crystal & system & method & remark & result \\
\hline
reaction HfHCpCl2* → HfHCpCl* + Cl* on Hf/N-terminated HfN(100) & - & optB88-vdW//rev-vdW-DF2 & the same calculation in rev-vdW-DF2 missed its lab check & activation energy from the adsorbed reactant 0.34 eV \\
reaction Ir(MeCp)(cod)* → Ir(MeCp)* + cod* on Ir(111) precovered with 1.2 (MeCp) per nm² & 1.61 nm² cell, cod: 1,5-cyclooctadiene & optB88-vdW//rev-vdW-DF2 & the same calculation in rev-vdW-DF2 missed its lab check on clean surfaces' barriers; a lower path, on which other bonds change too, may exist; DFT didn't follow the whole path & activation energy from the adsorbed reactant 2.19 eV; apparent activation barrier, referenced to the gas-phase reactant 0.79 eV \\
the reaction HI* → H* + I* on Rh(111) precovered with 9.9 CO per nm² & 1.01 nm² cell & r²SCAN+rVV10//rev-vdW-DF2 & the same calculation in rev-vdW-DF2 missed its lab check on clean surfaces' barriers; the layer rearranges into a higher form than its reference, and a lower one may exist; the slab's lower magnetic state isn't used & activation energy from the adsorbed reactant 0.56 eV \\
surface reaction Ti(C6H6)2* → Ti(C6H6)* + C6H6* over Si-terminated C54-phase TiSi2(111) pre-covered by 5.5 I atoms per square nanometre & surface cell area 1.82 nm² & rev-vdW-DF2 & this method missed its lab check on clean surfaces' barriers; DFT didn't follow the whole path & activation energy from the adsorbed reactant 0.36 eV; apparent activation barrier, referenced to the gas-phase reactant -0.81 eV \\
dissociation of adsorbed SiH2OC(CH3)(CHC(CH3)(O)) into adsorbed SiHOC(CH3)(CHC(CH3)(O)) and an adsorbed H atom on the (0001) surface of Co & - & optB88-vdW//rev-vdW-DF2 & the same calculation in rev-vdW-DF2 missed its lab check; the barrier may be far too high, as the path may not begin at the reactant's lowest pose & activation energy from the adsorbed reactant 0.22 eV \\
the reaction (CH3)3CNH2* → CH3C(CH2)(CH3)NH2* + H* on Ru(0001) precovered with 1.3 dmbd per nm² & 1.59 nm² cell, dmbd: 2,3-dimethylbutadiene & optB88-vdW//rev-vdW-DF2 & the same calculation in rev-vdW-DF2 missed its lab check on clean surfaces' barriers & activation energy from the adsorbed reactant 0.72 eV \\
the reaction MoHCp(CO)3* → MoH(cyclo[CCHCHCHCH])(CO)3* + H* on Mo(110) precovered with 1.7 (Cp) per nm² & 1.75 nm² cell & RPBE//rev-vdW-DF2 & an adsorbed state may be short-lived; it may split as it lands; the barrier may be too high, as the path starts above the reactants' lowest state & activation energy from the adsorbed reactant 2.03 eV \\
dissociation of SiI2N(C(CH3)(NCH3))(CH3)* into Me-amd* and SiI2* on Co/Si-terminated CoSi2(110) & Me-amd: N,N'-dimethylacetamidinate & r²SCAN+rVV10//rev-vdW-DF2 & the same calculation in rev-vdW-DF2 missed its lab check & activation energy from the adsorbed reactant 0.45 eV \\